DFT results

## 2H-WS2 [P63/mmc], -2% biaxial strain in the (0001) plane
HSE06+D3(BJ) results
calculated smallest direct gap: 2.588 eV
experiment: unstrained WS2 (P63/mmc): smallest direct gap 1.98 eV (300 K, A exciton transition energy, exciton binding not added)

## tetragonal Ba2 Ca1 Eu1 Mg2 [I4/mmm]
AM05+U results
remark: not the ground state
density of states within about 0.4 eV of the Fermi level: 1.119 states/eV per atom
spin polarisation near the Fermi level: 3.68 %
largest spin moment on one atom: 6.825 μB

## monoclinic B1 I1 Mg2 N2 [C2/c]
PBEsol+SOC results
mean electron effective mass: 0.29 electron masses

## tetragonal Mg6 Ni1 Pd4 Pt1 [I4/mmm]
r2SCAN+rVV10 results
formation energy: -0.63 eV per atom